Simulation summary

Compound, Symmetry, Functional, Result
KGd(SO4)2·H2O, "P2_1/c, #14", DFT (r2SCAN), ⟨q_Bader⟩(K) 0.91 e; ⟨q_Bader⟩(Gd) 2.33 e; ⟨q_Bader⟩(H) 0.64 e; ⟨q_Bader⟩(S) 4.09 e; ⟨q_Bader⟩(O) -1.41 e
CaCuZnGa2, I-4m2, DFT (r2SCAN), ε2 at 3 eV excluding the intraband (Drude) term 10; ε2 at 5 eV excluding the intraband (Drude) term 6.6
CaI2, "P-3m1, #164", r²SCAN+rVV10, single-crystal elastic constant C11 33.1 GPa; single-crystal elastic constant C12 8.7 GPa; single-crystal elastic constant C13 7.3 GPa; single-crystal elastic constant C33 19.3 GPa; single-crystal elastic constant C44 5.8 GPa; single-crystal elastic constant C14 -2.4 GPa
Tl4USe5, "I4/m, #87", r²SCAN+rVV10, ⟨q_Bader⟩(Tl) 0.55 e; ⟨q_Bader⟩(U) 1.96 e; ⟨q_Bader⟩(Se) -0.83 e